Formula & Space group & System & Functional & Remark & Result & experimental value \\
\hline
4H-SiC:Al ([Al] = 10^20.1 cm⁻³, growth temperature 1600 °C, anion share 1) & - & - & VASP (PBEsol with hybrid band edges) & - & base-10 logarithm of the hole concentration per cm³ 17.44; acceptor level above the valence band maximum 0.354 eV; log10 of the compensating charge density in cm⁻³ 18.18; supersaturation expressed as a chemical potential difference 0.385 eV & - \\
Co2Ni2Si8H & P4mm & no spin & r2SCAN & - & calculated density 4.94 g/cm³; E$_{coh}$ per atom 4.77 eV/atom; density of states at the Fermi level 0.13 per eV per atom & - \\
Ga-doped Si (8×10¹⁵ cm⁻³) at +0.35% strain & - & - & VASP (PBEsol) & the next with an even envelope & energy separation to the next level 23.5 meV & - \\
Au on GaP(110) & - & - & our DFT code (r2SCAN) & - & Schottky barrier to the conduction band 1.41 eV & Au on GaP: Schottky barrier for electrons 1.31 eV ((-1-1-1) face, n-type, substrate at 120 C during evaporation) \\
GaN: GaN with 2 Mg added, and 2 Ga and 1 N removed, in charge state −1, structure 351e4f & - & - & r2SCAN & - & energy referenced to the starting point -0.59 eV & - \\
K$_4$PbF$_6$ & R-3c & - & r2SCAN & - & calculated density 3.73 g/cm³; E$_{compound}$ − E$_{competing}$ phases 53 meV atom⁻¹; E$_{coh}$ per atom 3.82 eV/atom & - \\
lanthanum oxide bromide(001) surface & P4/nmm & - & r2SCAN+rVV10 & - & surface formation energy 0.24 J/m2 & - \\
NaTlCdF$_6$ & Imm2 & - & r2SCAN & - & calculated E$_{gap}$ 2.95 eV & - \\